ZrO2 (zirconium dioxide) [C2/m] by r²SCAN -> energy relative to the P3121 phase -311.7 meV atom⁻¹
GeS2 (germanium(IV) sulfide) [P63/mmc] by r²SCAN (remark: doubtful: it includes the strain energy of another functional's geometry) -> energy relative to the P3121 phase 451.9 meV atom⁻¹